Computed values

When Ni(PF₃)₄(g) + 1/2 Si₂H₆(g) → NiSi(s) + 4 PF₃(g) + 3/2 H₂(g) is calculated with r²SCAN+rVV10//rev-vdW-DF2 (remark: this method missed its lab check, putting depositions too far uphill), the ΔG_rxn (200 °C, each gas at 1 bar) is -1.62 eV, the ΔG_rxn (300 °C, each gas at 1 bar) is -2.19 eV and the ΔG_rxn (400 °C, each gas at 1 bar) is -2.75 eV.

When the reaction 1/2 [Cu(iPr-amd)]2(g) + 3 AlH3(N(CH3)3)(g) → CuAl2(s) + AlH2(iPr-amd)(g) + 3 N(CH3)3(g) + 7/2 H2(g) (iPr-amd: N,N'-diisopropylacetamidinate) is calculated with rev-vdW-DF2 (remark: this method missed its lab check, putting depositions too far uphill), the ΔG_rxn (200 °C, each gas at 1 bar) is -4.23 eV, the ΔG_rxn (300 °C, each gas at 1 bar) is -4.74 eV and the ΔG_rxn (400 °C, each gas at 1 bar) is -5.25 eV.